First-principles data

crystal & space group & case & functional & remark & lowest zone-center optical phonon frequency (negative if imaginary) [cm⁻¹] \\
\hline
Ni₂Pd & I4/mmm & - & PET-OMat-S (machine-learned potential) & - & 144.4 \\
AgCuRu & I4mm & - & PET-OMAD-S (machine-learned potential) & - & 110.4 \\
R8 silicon & - & biaxially strained by +1% in the (0001) plane, cell otherwise fixed & spline MEAM (force field) & doubtful: this method may have relaxed the cell to another structure than the given one & -72.36 \\
AuBr₆Cs₂In & Fm3̄m & - & SevenNet-0 (machine-learned potential) & - & -68.95 \\
AgPd₂Sn & Pmm2 & - & MACE-MPA-0 (machine-learned potential) & - & 50.55 \\
AgCuPdIn & F-43m & - & DFT (PBEsol) & - & 119.5 \\
PbGe7 & I-42m & - & MACE-MPA-0 (machine-learned potential) & - & 57.76 \\
Bi₂CdK₂Zn & P6̄m2 & - & WC & - & -41.46 \\